germanium-doped Hf0.5Zr0.5O2 in the polar Pca2_1 phase, Ge on 6.25% of cation sites, (001) thin film, in-plane biaxial strain +1%, one Hf15Zr15Ge2O64 quasirandom supercell, homogeneous ferroelectric switching along the Pbcm path in which O²⁻ penetrates the cation planes by PBEsol (remark: not checked against measurements) => energy barrier to polarisation reversal, ΔE_b 175.6 meV per formula unit, reaction energy of polarization switching, E_final − E_initial, without dopant rearrangement -0.2 meV per formula unit, spontaneous polarisation along c, taken as half the switched charge 77.9 μC/cm2
polar orthorhombic (Pca21) ZrO2 with Sc on 3.12% of the cation sites and Nb on 3.12% of the cation sites, stress-free, one quasi-random Zr30ScNbO64 cell, lowest unconstrained path found for polarization reversal in 32 formula units by r2SCAN (remark: not checked against measurements) => energy barrier to polarisation reversal, ΔE_b 36.4 meV per formula unit